Simulation summary

At the r2SCAN level, the 96 O atoms in low-density a-InGaZnO4 model with ρ = 5.24 g·cm⁻³ (sample 5, generated by quenching, no defect introduced) (remark: not checked against measurements; a learned potential made the glass) shows a mean initial-state O 1s core-level shift (CLS) of the 7 sites with 2 Ga and 1 Zn nearest neighbours, relative to the mean binding energy of all O sites of 0.02 eV, a mean initial-state O 1s core-level shift (CLS) of the 5 sites with 1 Ga and 2 Zn nearest neighbours, relative to the mean binding energy of all O sites of -0.34 eV, a mean initial-state O 1s core-level shift (CLS) of the 6 sites with 2 In and 1 Ga nearest neighbours, relative to the mean binding energy of all O sites of 0.16 eV, an initial-state ⟨ΔE_B⟩ for O 1s (8 sites coordinated by 2 In, 1 Ga and 1 Zn, relative to ⟨E_B⟩ of all O sites) of 0.28 eV, a mean initial-state O 1s core-level shift (CLS) of the 3 sites with 2 In and 1 Zn nearest neighbours, relative to the mean binding energy of all O sites of -0.75 eV and a mean initial-state O 1s core-level shift (CLS) of the 8 sites with 2 In and 2 Zn nearest neighbours, relative to the mean binding energy of all O sites of 0.01 eV.